Ba3Sr2Nb4O15 (barium strontium niobium oxide) (space group P3m1, No. 156) | MACE-MPA-0 (machine-learned potential) | formation energy: -3.0 eV per atom
IrCo8 (space group I4/mmm) | MACE-MPA-0 (machine-learned potential) | bulk modulus: 208 GPa
Sn2SeTe (space group Pmc21, No. 26) | r2SCAN | formation energy: -0.3 eV per atom
NbMoS2Se2 (space group Imm2), I substituting for S (next to 3 Nb), 12.5% I | r²SCAN+rVV10 | lattice constant a: 3.340 Å | lattice constant b: 25.99 Å | lattice constant c: 5.774 Å | mean distance from the doped site to its 3 nearest neighbours: 2.837 Å | change in volume per atom: 3.354 %